DFT-PBE gives a neutral Cl interstitial in vacancy-ordered double perovskite Cs2MoCl6 in Fm-3m (36-atom cell, from the pure elements) a defect formation enthalpy ΔHf of 0.80 eV.

SCAN predicts that a neutral Si vacancy (site 11 of 11) in GeSi11 in Cm (36-atom cell, Ge-rich) (remark: doubtful: it includes the strain energy of another functional's geometry) has a defect formation enthalpy ΔHf of 3.72 eV.